Calculated properties

When HfCl4 adsorbed on a full inhibitor layer of 1,2,4-triazole (bound by triazole + OH* → C2H2N3* + H2O; 4.2 per nm²) on OH-terminated amorphous HfO<sub>2</sub> (6.7 OH nm⁻²) (supercell area 1.19 nm², p<sub>gas</sub> = 10 Pa) is calculated with transition-state theory on ωB97M-V//r2SCAN+rVV10 (remark: not checked against measurements; one patch of a glass that a learned potential made; with estimated vibrations), the log10 of the equilibrium fractional coverage by the intact molecule, ignoring reactions (250 °C) is -0.1.